First-principles data

r2SCAN meta-GGA run on MoNiP (Pnma), (001) surface, 10.4 Å film finished: density of states within about 0.2 eV of the Fermi level = 0.620 states/eV per atom
HISS run on MgLaNO(100) (Pca2_1, orthorhombic), 11.4 Å film finished: calculated smallest direct gap = 2.950 eV
DFT (PBEsol) run on Nb7Ru(100) (I4/mmm, tetragonal), 9.1 Å film finished: work function = 4.48 eV
r2SCAN meta-GGA run on SrAuBi (P-6m2), (11-20) surface, 7.2 Å film finished: mean distance to the nearest neighbour = 2.948 Å, distance between the film's outermost nuclei = 5.377 Å, shortest distance between two atoms = 2.732 Å
r2SCAN meta-GGA run on Mn5Si3-type Y5Si3, yttrium-site palladium (PdY) (8-fold site), 5% Pd finished: density of states within about 0.4 eV of the Fermi level = 0.544 states/eV per atom
DFT-LDA run on Ca3Mg4La (P4/mmm, tetragonal), neutral lanthanum antisite on the calcium site (LaCa) (site 1 of 2), 32-atom cell, from the pure elements finished: formation energy = 0.03 eV
HSE06 hybrid DFT run on In5Ga2P6As (R3m, rhombohedral), neutral indium vacancy defect (VIn) (site 1 of 5), 42-atom cell (remark: doubtful: the run may have ended in a false, metastable or unconverged electronic or spin state) finished: calculated gap between filled and empty levels = 0.000 eV, net spin moment of the cell = 0.000 μB, largest spin moment on one atom = 0.175 μB
DFT-LDA run on Ti2WAl(110) (P4/mmm, tetragonal), 11.4 Å film finished: work function = 4.74 eV
HSE06 hybrid DFT run on Mg2Ni3Si (R-3m, rhombohedral), neutral nickel antisite on the silicon site (NiSi), 24-atom cell, from the pure elements (remark: doubtful: it includes the strain energy of another functional's geometry) finished: formation energy = 2.42 eV
GAM run on USiSe (I4/mmm, tetragonal) finished: density of states within about 0.4 eV of the Fermi level = 1.548 states/eV per atom, spin polarisation near the Fermi level = 77.30 %, largest spin moment on one atom = 2.066 μB
PET-OMat-S (machine-learned potential) run on SnSi5Ge6 (P2, monoclinic), neutral interstitial silicon (Si_i), 24-atom cell, from the pure elements finished: formation energy = 3.26 eV
vdW-DF-C09 run on Ru5Rh(10-10) (R32, rhombohedral), 5.4 Å film finished: work function = 4.49 eV